crystal  space group  system  theory  remark  onset energy of strong light absorption (abs. coeff. 10/μm) [eV]  spectral reflectance at 589 nm [%]  index of refraction n for 589 nm light  k at 589 nm  index of refraction n for 193 nm light  k at 193 nm
trirutile VTa₂O₆  -  (001) biaxial strain, ε = +1%  DFT-r2SCAN  not the ground state  1.180  14.60  1.839  0.744  2.188  1.245
HgCd₂Se₂Te  P3m1, No. 156  -  DFT-r2SCAN  -  1.968  27.58  3.103  0.551  1.789  1.603